Relaxed structures from a DFT study of C on Si's site near the interface of SiO2 on 4H-SiC(1-100)

They can include metastable forms and reference structures, such as a clean host or a free molecule. Learned potentials proposed many of the starting structures, and made any amorphous part.

A periodic cell (C81H4O69Si111, charge +1, net moment 1 μB), relaxed in r2SCAN:
265
Lattice="12.3112 0 0 0 10.0772 0 -0.1149 0.7693 25.09" pbc="T T T"
C 4.635 7.191 0.134
Si 7.628 5.142 0.156
Si 4.538 5.273 0.158
C 7.795 7.053 0.168
C 1.502 7.186 0.23
H 3.054 10.037 0.173
Si 10.755 5.125 0.329
Si 1.492 5.295 0.309
C 10.746 7.023 0.329
C 6.087 4.577 1.046
Si 6.108 2.692 1.139
Si 3.039 2.786 1.12
C 9.162 4.54 1.12
Si 3.073 7.769 1.127
Si 6.17 7.781 1.07
Si -0.004 2.654 1.157
Si 9.195 2.693 1.227
C -0.002 4.544 1.172
C 3.048 4.681 1.183
Si 9.225 7.782 1.215
Si 12.299 7.777 1.181
C 3.06 9.635 1.196
C 12.247 9.646 1.188
C 6.186 9.657 1.159
C 9.209 9.658 1.176
Si 1.514 0.201 2.045
Si 4.605 0.209 2.027
C 1.541 2.094 2.034
C 4.564 2.105 2.007
Si 7.677 0.196 2.097
Si 10.741 0.195 2.101
C 7.646 2.089 2.072
C 10.756 2.087 2.075
Si 6.123 5.219 2.873
Si 9.191 5.213 2.911
Si 12.292 5.206 2.948
Si 3.058 5.255 2.947
C 3.069 7.145 2.916
C 6.164 7.12 2.855
C 9.22 7.112 2.941
C 12.293 7.108 2.936
Si 1.525 2.713 3.822
Si 4.584 2.715 3.804
Si 7.664 2.71 3.836
Si 10.754 2.709 3.841
C 1.523 4.604 3.842
C 4.599 4.606 3.807
C 7.657 4.6 3.801
C 10.738 4.598 3.817
Si 7.674 7.744 3.825
Si 10.763 7.742 3.848
Si 1.527 7.755 3.83
Si 4.613 7.76 3.793
C 1.514 9.642 3.824
C 4.611 9.646 3.808
C 7.684 9.629 3.851
C 10.749 9.628 3.856
Si -0.017 0.192 4.732
Si 3.061 0.191 4.708
Si 6.136 0.194 4.719
Si 9.217 0.189 4.745
C -0.017 2.089 4.717
C 3.057 2.087 4.706
C 6.125 2.087 4.699
C 9.213 2.086 4.724
Si 1.517 5.232 5.623
Si 4.601 5.233 5.589
Si 7.671 5.231 5.592
Si 10.747 5.231 5.603
C 1.523 7.128 5.615
C 4.611 7.13 5.579
C 7.681 7.124 5.596
C 10.757 7.122 5.616
Si -0.024 2.714 6.496
Si 3.055 2.712 6.483
Si 6.136 2.711 6.472
Si 9.22 2.712 6.503
C 3.064 4.603 6.501
C 6.132 4.599 6.472
C 9.216 4.602 6.488
C 12.279 4.604 6.505
Si -0.021 7.75 6.519
Si 3.073 7.749 6.499
Si 6.144 7.752 6.488
Si 9.219 7.751 6.506
C -0.018 9.637 6.506
C 3.061 9.637 6.487
C 6.144 9.639 6.489
C 9.225 9.638 6.513
C 4.6 2.085 7.342
C 1.509 2.087 7.369
C 7.675 2.086 7.366
C 10.761 2.095 7.408
Si 1.52 10.269 7.388
Si 4.601 10.266 7.371
Si 7.683 10.27 7.386
Si 10.762 10.272 7.41
Si 6.133 5.231 8.246
Si -0.038 5.233 8.295
Si 3.066 5.23 8.294
Si 9.22 5.235 8.273
C -0.03 7.126 8.308
C 3.08 7.124 8.29
C 6.158 7.124 8.259
C 9.221 7.128 8.282
Si 1.5 2.705 9.142
Si 4.605 2.713 9.1
Si 7.675 2.715 9.138
C 7.669 4.602 9.105
C 4.612 9.622 9.138
Si 10.764 2.722 9.201
C 1.502 4.595 9.162
C 4.619 4.603 9.18
C 10.738 4.613 9.223
Si 1.527 7.75 9.174
Si 4.643 7.739 9.176
Si 7.688 7.755 9.173
Si 10.733 7.755 9.214
C 1.517 9.636 9.165
C 7.694 9.64 9.159
C 10.768 9.644 9.189
C 3.065 2.054 9.932
C 6.124 2.074 9.979
C 9.208 2.089 10.04
Si 3.075 10.233 10.027
Si 6.143 10.27 10.013
C -0.002 2.104 10.121
Si -0.007 10.277 10.096
Si 9.229 10.281 10.062
Si 1.495 5.242 10.934
Si 7.66 5.24 10.853
Si 4.662 5.225 11.001
Si 10.725 5.261 11.036
C 1.532 7.132 10.951
C 4.7 7.122 10.98
C 7.694 7.139 10.961
C 10.704 7.156 11.039
Si 3.048 2.706 11.634
Si 6.079 2.669 11.738
Si 9.222 2.685 11.818
C 6.224 4.541 11.85
C 3.045 4.593 11.763
C 9.124 4.563 11.796
Si 3.126 7.701 11.803
Si -0.021 7.77 11.831
C 3.091 9.573 11.808
C 6.155 9.692 11.783
C 9.237 9.704 11.85
Si -0.002 2.762 11.94
C -0.037 4.656 11.939
Si 6.227 7.829 11.897
Si 9.154 7.837 11.933
C -0.002 9.631 11.885
C 4.524 2.095 12.618
C 1.622 2.048 12.669
C 7.62 2.103 12.685
C 10.749 2.092 12.729
Si 1.582 10.22 12.705
Si 4.604 10.282 12.679
Si 7.67 10.303 12.704
Si 10.786 10.299 12.794
O 8.695 5.005 13.15
O 3.293 6.926 13.255
O 12.241 7.116 13.333
Si 7.152 4.482 13.51
Si 2.986 5.336 13.476
Si 0.076 5.515 13.629
O 6.55 7.608 13.552
O 8.853 7.66 13.598
H 10.685 2.474 13.758
O 7.351 2.871 13.899
O 2.121 2.506 13.974
H 4.646 9.816 14.079
Si 3.763 2.768 14.161
O 1.555 5.251 14.206
C 7.693 8.164 14.233
O 7.653 9.567 14.182
O 1.747 9.702 14.229
O 3.969 4.394 14.363
O 10.877 9.834 14.353
O 6.457 5.133 14.761
O 11.369 5.096 14.804
O 4.219 2.066 15.515
O 7.65 7.822 15.578
O 2.846 7.738 15.746
Si 1.796 8.985 15.677
Si 11.208 9.386 15.878
O 0.267 8.511 15.972
Si 6.115 5.133 16.332
O 11.034 3.092 16.429
Si 11.368 4.679 16.37
O 9.95 8.62 16.499
O 5.146 6.416 16.557
O 11.486 0.588 16.813
O 2.312 10.091 16.758
Si 4.019 7.518 16.863
Si 4.222 2.822 16.952
O 5.499 3.784 16.985
O 7.57 5.098 16.974
Si 8.437 8.349 16.981
O 2.975 3.831 17.13
O 0.499 4.909 17.101
O 10.223 5.477 17.161
O 4.65 9.014 17.15
Si 11.692 2.02 17.451
O 0.933 2.396 17.709
Si 1.539 3.897 17.84
O 7.77 9.64 17.781
Si 3.603 10.139 17.752
Si 8.787 5.517 17.897
O 4.202 1.555 17.968
O 8.483 7.128 18.09
O 3.221 7.096 18.218
O 11.008 2.16 18.903
O 8.803 4.404 19.104
O 3.167 9.584 19.216
Si 7.989 10.177 19.34
O 1.769 4.314 19.383
O 9.548 9.736 19.538
Si 3.292 7.998 19.562
O 7.874 1.768 19.662
Si 8.506 3.242 20.234
O 4.762 7.729 20.171
O 6.971 9.29 20.316
O 11.645 8.137 20.353
Si 11.23 2.164 20.505
O 2.036 7.596 20.471
Si 10.615 9.364 20.688
Si 1.164 4.321 20.878
O 9.844 2.798 21.044
O 0.149 3.069 21.029
Si 6.096 8.071 21.004
O 11.462 10.713 21.008
O 0.353 5.722 21.085
Si 0.568 7.331 21.074
O 6.934 6.688 21.212
O 7.732 4.161 21.386
O 2.405 4.123 21.943
O 9.621 8.976 21.908
Si 7.773 5.622 22.114
O 9.223 6.403 22.33
O 5.538 8.4 22.491
O 0.587 7.902 22.583
Si 9.348 7.875 23.014
O 2.95 8.942 23.096
Si 2.736 4.499 23.478
Si 1.417 8.791 23.626
Si 4.496 8.935 23.581
O 4.091 5.412 23.742
O 7.301 5.459 23.682
O 0.787 10.309 23.682
O 4.959 10.506 23.748
O 7.654 0.893 23.859
O 10.507 0.869 23.885
O 1.46 5.423 23.904
O 8.001 8.245 23.91
H 10.704 5.483 24.007
O 10.597 8.142 24.042
Si 11.998 1.045 24.554
Si 6.178 1.121 24.55
Si 9.081 1.209 24.589
O 2.861 3.26 24.567
O 5.973 2.729 24.749
O -0.084 2.663 24.765
O 9.089 2.828 24.813

A periodic cell (C81H4O69Si111), relaxed in r2SCAN:
265
Lattice="12.3112 0 0 0 10.0772 0 -0.1149 0.7693 25.09" pbc="T T T"
C 4.611 7.181 0.148
Si 7.628 5.156 0.173
Si 4.534 5.266 0.166
C 7.765 7.061 0.205
C 1.494 7.171 0.234
H 3.038 10.018 0.176
Si 10.754 5.131 0.34
Si 1.483 5.28 0.305
C 10.748 7.024 0.372
C 6.081 4.563 1.04
Si 6.101 2.679 1.135
Si 3.031 2.769 1.115
C 9.156 4.528 1.116
Si 3.06 7.749 1.127
Si 6.167 7.76 1.052
Si 12.298 2.638 1.156
Si 9.188 2.684 1.222
C 12.304 4.523 1.165
C 3.038 4.663 1.174
Si 9.218 7.745 1.198
Si 12.286 7.747 1.182
C 3.046 9.617 1.198
C 6.171 9.643 1.159
C 9.195 9.64 1.179
C 12.237 9.625 1.193
Si 1.502 0.18 2.043
Si 4.596 0.189 2.022
C 1.532 2.073 2.027
C 4.555 2.088 1.999
Si 7.668 0.175 2.09
Si 10.726 0.172 2.097
C 7.637 2.072 2.065
C 10.746 2.067 2.07
C 6.15 7.101 2.848
Si 3.046 5.234 2.939
Si 6.113 5.201 2.866
Si 9.183 5.196 2.907
Si 12.284 5.185 2.939
C 3.055 7.123 2.914
C 9.21 7.092 2.945
C 12.288 7.087 2.938
Si 1.514 2.69 3.814
Si 4.573 2.692 3.795
Si 7.653 2.688 3.827
Si 10.742 2.687 3.834
C 1.51 4.579 3.83
C 4.586 4.583 3.792
C 7.647 4.576 3.79
C 10.729 4.574 3.806
Si 1.512 7.731 3.821
Si 4.604 7.735 3.779
Si 7.666 7.718 3.808
Si 10.75 7.716 3.833
C 1.501 9.619 3.824
C 4.597 9.624 3.804
C 7.67 9.607 3.846
C 10.736 9.605 3.854
Si 3.05 0.167 4.701
Si 6.126 0.168 4.71
Si 9.203 0.164 4.738
Si 12.279 0.168 4.726
C 3.045 2.062 4.697
C 6.114 2.061 4.689
C 9.201 2.061 4.718
C 12.282 2.065 4.711
Si 1.5 5.207 5.605
Si 4.585 5.206 5.57
Si 7.658 5.205 5.574
Si 10.735 5.206 5.587
C 1.504 7.103 5.602
C 4.595 7.104 5.565
C 7.667 7.098 5.583
C 10.745 7.097 5.603
C 6.116 4.568 6.444
Si 3.042 2.683 6.471
Si 6.122 2.68 6.46
Si 9.205 2.684 6.496
Si 12.273 2.689 6.489
C 3.044 4.573 6.474
C 9.204 4.573 6.468
C 12.264 4.579 6.491
Si 3.052 7.722 6.473
Si 6.132 7.722 6.468
Si 9.207 7.723 6.485
Si 12.272 7.724 6.503
C 3.047 9.611 6.483
C 6.131 9.608 6.484
C 9.209 9.611 6.512
C 12.275 9.613 6.504
C 4.588 2.051 7.329
C 1.495 2.06 7.361
C 7.661 2.053 7.361
C 10.746 2.07 7.408
Si 1.505 10.243 7.379
Si 4.593 10.236 7.365
Si 7.665 10.242 7.385
Si 10.744 10.249 7.407
Si 6.112 5.195 8.21
Si 9.204 5.202 8.246
C 3.047 7.093 8.25
C 6.141 7.091 8.235
Si 3.042 5.196 8.257
Si 12.254 5.207 8.277
C 9.21 7.098 8.258
C 12.258 7.102 8.294
Si 1.487 2.679 9.133
Si 4.598 2.664 9.089
Si 7.652 2.667 9.14
C 1.482 4.568 9.14
C 4.59 4.556 9.12
C 7.647 4.555 9.053
Si 1.506 7.723 9.147
Si 4.607 7.704 9.123
Si 7.678 7.728 9.138
C 4.599 9.586 9.139
Si 10.745 2.698 9.204
C 10.723 4.59 9.205
Si 10.712 7.731 9.196
C 1.499 9.61 9.159
C 7.678 9.611 9.169
C 10.745 9.622 9.197
C 3.05 2.024 9.922
C 6.105 2.014 9.995
Si 3.061 10.206 10.015
C -0.015 2.083 10.122
C 9.195 2.076 10.063
Si 6.128 10.201 10.058
Si -0.023 10.258 10.091
Si 9.207 10.267 10.075
Si 7.643 5.188 10.783
Si 1.475 5.215 10.908
Si 4.62 5.191 10.91
C 1.502 7.108 10.923
C 4.627 7.078 10.873
C 7.694 7.096 10.898
Si 10.698 5.236 11.013
C 10.683 7.139 11.036
Si 3.048 2.679 11.622
C 6.165 4.526 11.734
C 3.028 4.567 11.726
Si 6.083 2.674 11.756
C 9.095 4.575 11.774
Si 3.104 7.676 11.751
Si -0.032 7.752 11.816
C 3.074 9.547 11.797
Si -0.01 2.744 11.944
Si 9.185 2.693 11.861
C -0.056 4.639 11.924
Si 6.158 7.591 11.853
Si 9.118 7.808 11.881
C 6.146 9.547 11.883
C -0.017 9.616 11.891
C 9.204 9.68 11.89
C 4.524 2.058 12.607
C 1.625 2.045 12.667
C 10.741 2.075 12.748
C 7.595 2.151 12.717
Si 1.578 10.22 12.686
Si 4.581 10.236 12.691
Si 7.636 10.316 12.728
Si 10.777 10.282 12.804
O 8.635 5.239 13.009
O 6.358 6.73 13.217
O 3.261 6.923 13.213
O 12.248 7.101 13.322
Si 6.975 4.965 13.404
Si 3.002 5.327 13.427
Si 0.094 5.498 13.605
O 8.886 7.689 13.719
H 10.688 2.461 13.776
O 7.287 3.103 13.774
O 2.155 2.507 13.969
Si 3.805 2.778 14.136
H 4.57 9.805 14.108
O 1.575 5.226 14.179
O 1.735 9.745 14.225
O 4.035 4.414 14.295
O 7.709 9.547 14.287
O 10.808 9.747 14.37
C 8.246 8.403 14.56
O 11.389 5.103 14.796
O 6.708 5.057 14.985
O 4.266 2.143 15.526
O 2.9 7.809 15.719
Si 1.844 9.04 15.665
O 8.096 7.98 15.783
Si 11.339 9.488 15.888
O 0.329 8.527 15.979
Si 11.359 4.772 16.377
Si 6.146 5.208 16.449
O 11.019 3.201 16.541
O 5.146 6.491 16.501
O 11.775 0.787 16.568
O 2.339 10.152 16.749
O 10.173 8.895 16.815
Si 4.053 7.599 16.852
Si 4.231 2.914 16.951
O 5.516 3.855 17.087
O 2.99 3.954 17.056
O 0.483 5.043 17.123
O 10.151 5.582 17.065
O 4.678 9.1 17.151
Si 8.704 8.504 17.308
Si 11.785 2.105 17.444
O 7.422 5.423 17.376
O 0.987 2.555 17.756
Si 1.585 4.058 17.824
Si 3.618 10.217 17.754
O 7.825 9.728 17.94
O 4.17 1.65 17.976
Si 8.849 5.628 18.024
O 3.255 7.173 18.205
O 8.762 7.255 18.346
O 11.083 1.999 18.886
O 8.982 4.434 19.139
O 3.185 9.648 19.214
O 1.881 4.469 19.357
Si 8.027 10.269 19.506
Si 3.327 8.062 19.56
O 9.588 9.817 19.643
O 7.919 1.849 19.767
O 4.81 7.81 20.149
Si 8.615 3.307 20.288
O 11.678 8.168 20.353
O 7.002 9.366 20.441
Si 11.33 2.147 20.484
O 2.072 7.634 20.458
Si 1.24 4.373 20.838
Si 10.675 9.394 20.764
O 0.262 3.084 20.896
O 9.971 2.829 21.036
O 11.552 0.651 21.073
O 0.387 5.745 21.06
Si 0.604 7.354 21.068
Si 6.114 8.103 21.054
O 6.958 6.718 21.212
O 7.825 4.219 21.405
O 2.447 4.149 21.928
O 9.667 9.006 21.958
Si 7.815 5.681 22.142
O 9.257 6.45 22.337
O 5.51 8.359 22.525
O 0.613 7.901 22.574
Si 9.382 7.907 23.074
O 2.939 8.949 23.106
Si 2.746 4.5 23.48
Si 1.41 8.785 23.646
Si 4.477 8.923 23.612
O 4.098 5.41 23.743
O 7.316 5.484 23.687
O 0.777 10.3 23.688
O 4.956 10.492 23.743
O 7.645 0.886 23.857
O 10.495 0.86 23.89
O 1.46 5.414 23.893
O 8.003 8.243 23.906
H 10.696 5.49 24.018
O 10.661 8.13 24.047
Si 11.985 1.026 24.566
Si 6.171 1.107 24.555
Si 9.07 1.191 24.601
O 2.859 3.251 24.555
O 5.964 2.717 24.743
O -0.092 2.646 24.763
O 9.079 2.814 24.81

A periodic cell (C81H4O69Si111), relaxed in r2SCAN:
265
Lattice="12.3112 0 0 0 10.0772 0 -0.1149 0.7693 25.09" pbc="T T T"
C 4.622 7.192 0.134
Si 7.627 5.161 0.165
Si 4.536 5.274 0.162
C 7.766 7.067 0.205
C 1.504 7.185 0.236
H 3.05 10.034 0.183
Si 10.759 5.144 0.336
Si 1.488 5.294 0.316
C 10.748 7.038 0.352
C 6.084 4.574 1.046
Si 6.107 2.692 1.146
Si 3.037 2.782 1.127
C 9.161 4.539 1.117
Si 3.072 7.762 1.123
Si 6.172 7.769 1.053
Si -0.006 2.651 1.167
Si 9.195 2.696 1.23
C -0.004 4.538 1.175
C 3.045 4.676 1.183
Si 9.223 7.754 1.195
Si 12.29 7.76 1.174
C 3.056 9.63 1.205
C 9.203 9.65 1.184
C 12.246 9.639 1.196
C 6.179 9.653 1.167
Si 1.511 0.192 2.049
Si 4.606 0.201 2.031
C 1.539 2.086 2.041
C 4.562 2.1 2.013
Si 7.677 0.186 2.096
Si 10.735 0.183 2.101
C 7.645 2.084 2.077
C 10.753 2.079 2.081
Si 3.058 5.247 2.948
Si 6.122 5.214 2.872
Si 9.191 5.208 2.91
Si 12.293 5.198 2.949
C -0.014 7.1 2.938
C 3.068 7.136 2.917
C 6.159 7.113 2.855
C 9.22 7.104 2.947
Si 1.526 2.703 3.829
Si 4.584 2.705 3.809
Si 7.664 2.701 3.839
Si 10.752 2.698 3.845
C 1.523 4.593 3.844
C 4.598 4.596 3.807
C 7.656 4.589 3.8
C 10.738 4.586 3.817
Si 1.526 7.743 3.825
Si 4.616 7.748 3.787
Si 7.676 7.73 3.812
Si 10.761 7.728 3.837
C 1.513 9.632 3.832
C 4.609 9.637 3.814
C 7.681 9.619 3.855
C 10.748 9.617 3.861
Si -0.019 0.179 4.735
Si 3.063 0.179 4.712
Si 6.138 0.181 4.72
Si 9.215 0.176 4.745
C -0.019 2.077 4.727
C 3.059 2.076 4.716
C 6.126 2.075 4.707
C 9.21 2.073 4.733
Si 1.518 5.219 5.62
Si 4.601 5.22 5.585
Si 7.671 5.218 5.586
Si 10.749 5.217 5.598
C 1.525 7.115 5.613
C 4.611 7.117 5.577
C 7.681 7.111 5.592
C 10.762 7.109 5.611
Si -0.026 2.698 6.505
Si 3.059 2.697 6.492
Si 6.139 2.696 6.48
Si 9.218 2.696 6.511
C -0.031 4.588 6.504
C 3.064 4.588 6.499
C 6.132 4.584 6.466
C 9.217 4.586 6.483
Si -0.018 7.735 6.511
Si 3.074 7.736 6.49
Si 6.147 7.738 6.478
Si 9.223 7.735 6.492
C -0.019 9.624 6.514
C 3.065 9.625 6.495
C 6.147 9.625 6.495
C 9.224 9.623 6.517
C 1.511 2.071 7.377
C 4.608 2.07 7.361
C 7.676 2.07 7.388
C 10.755 2.077 7.426
Si 1.523 10.253 7.391
Si 4.609 10.252 7.379
Si 7.685 10.255 7.393
Si 10.759 10.256 7.417
Si 6.133 5.213 8.233
C 6.16 7.108 8.25
Si -0.036 5.214 8.289
Si 3.066 5.212 8.286
Si 9.222 5.215 8.26
C -0.023 7.11 8.301
C 3.08 7.109 8.281
C 9.229 7.11 8.267
Si 1.503 2.687 9.149
Si 4.617 2.692 9.123
C 7.668 4.576 9.083
Si 7.697 7.741 9.149
Si 7.677 2.692 9.169
Si 10.754 2.698 9.224
C 1.503 4.577 9.16
C 4.617 4.582 9.168
C 10.74 4.588 9.212
Si 1.532 7.732 9.166
Si 4.642 7.728 9.155
Si 10.742 7.739 9.195
C 1.523 9.619 9.172
C 4.626 9.612 9.154
C 7.697 9.628 9.17
C 10.762 9.631 9.203
C 3.068 2.036 9.945
C 6.134 2.066 10.046
Si 3.083 10.216 10.034
Si 6.162 10.258 10.049
C -0.001 2.086 10.129
C 9.198 2.079 10.109
Si -0.004 10.259 10.097
Si 9.219 10.263 10.098
Si 7.661 5.216 10.811
Si 1.496 5.219 10.93
C 1.54 7.111 10.946
C 4.679 7.097 10.943
C 7.712 7.11 10.915
Si 4.649 5.21 10.968
Si 10.733 5.23 11.011
C 10.738 7.115 11.005
Si 3.05 2.683 11.646
Si 6.074 2.676 11.83
C 3.047 4.572 11.758
C 6.207 4.572 11.823
C 9.12 4.577 11.782
Si 3.13 7.685 11.795
Si -0.007 7.75 11.816
Si 6.207 7.761 11.822
C 3.102 9.555 11.821
C 6.165 9.636 11.81
Si -0.001 2.736 11.948
Si 9.223 2.697 11.912
C -0.039 4.631 11.936
Si 9.208 7.75 11.89
C 0.007 9.609 11.886
C 9.254 9.625 11.867
C 1.619 2.032 12.672
C 4.511 2.068 12.653
Si 1.589 10.206 12.705
Si 4.619 10.25 12.703
C 10.765 2.06 12.757
Si 10.789 10.261 12.795
Si 7.693 9.829 12.868
C 7.614 2.299 12.957
O 8.678 5.189 13.061
O 3.306 6.907 13.247
O 12.24 7.104 13.321
O 6.586 7.49 13.446
Si 7.103 4.767 13.472
Si 2.987 5.319 13.465
Si 0.073 5.504 13.617
O 8.918 7.596 13.569
O 7.677 1.116 13.716
H 10.734 2.406 13.8
O 2.101 2.491 13.988
O 7.355 3.234 13.976
C 7.739 8.247 13.992
H 4.661 9.783 14.105
Si 3.74 2.749 14.18
O 1.553 5.248 14.196
O 1.753 9.714 14.239
O 3.953 4.374 14.367
O 10.881 9.793 14.352
O 6.333 5.362 14.719
O 11.366 5.107 14.802
O 7.63 8.253 15.402
O 4.195 2.074 15.549
O 2.906 7.788 15.745
Si 1.824 9.012 15.691
Si 11.239 9.393 15.881
O 0.3 8.52 15.994
Si 6.114 5.197 16.299
O 11.027 3.137 16.45
Si 11.368 4.721 16.375
O 9.977 8.65 16.523
O 5.2 6.489 16.671
O 11.527 0.629 16.763
O 7.625 5.079 16.808
O 2.325 10.126 16.773
O 5.503 3.84 16.946
Si 4.047 7.583 16.899
Si 8.411 8.466 16.876
Si 4.225 2.875 16.959
O 2.986 3.894 17.138
O 0.501 4.954 17.099
O 10.237 5.543 17.165
O 4.668 9.083 17.192
Si 11.709 2.049 17.437
O 0.947 2.442 17.688
O 7.78 9.731 17.746
Si 1.544 3.945 17.839
Si 8.756 5.573 17.81
Si 3.607 10.201 17.78
O 8.371 7.178 17.92
O 4.199 1.623 17.997
O 3.192 7.173 18.22
O 11.029 2.147 18.889
O 8.728 4.484 19.046
O 3.161 9.649 19.241
Si 7.979 10.23 19.321
O 1.77 4.349 19.384
O 9.528 9.768 19.544
O 7.867 1.827 19.637
Si 3.275 8.058 19.576
Si 8.482 3.32 20.194
O 4.75 7.77 20.163
O 6.947 9.34 20.279
O 11.624 8.183 20.375
Si 11.217 2.202 20.494
O 2.011 7.646 20.463
Si 10.579 9.4 20.715
Si 1.159 4.352 20.879
O 11.412 0.684 21.034
O 9.841 2.895 20.979
O 0.144 3.097 21.012
Si 6.088 8.118 20.997
O 0.347 5.753 21.07
Si 0.55 7.365 21.08
O 6.93 6.738 21.2
O 7.719 4.222 21.361
O 2.396 4.141 21.944
O 9.581 9.008 21.921
Si 7.77 5.676 22.117
O 9.218 6.442 22.327
O 5.519 8.441 22.476
O 0.595 7.906 22.59
Si 9.34 7.908 23.051
O 2.942 8.956 23.099
Si 2.73 4.503 23.487
Si 1.412 8.794 23.642
Si 4.486 8.946 23.591
O 4.086 5.412 23.744
O 7.294 5.487 23.68
O 0.781 10.311 23.688
O 4.948 10.517 23.762
O 7.648 0.898 23.866
O 10.501 0.872 23.894
O 1.452 5.423 23.908
O 7.973 8.249 23.904
H 10.706 5.493 24.017
O 10.623 8.139 24.023
Si 11.991 1.04 24.567
Si 6.174 1.12 24.564
Si 9.075 1.202 24.605
O 2.856 3.26 24.569
O -0.086 2.659 24.774
O 5.97 2.731 24.756
O 9.086 2.824 24.819
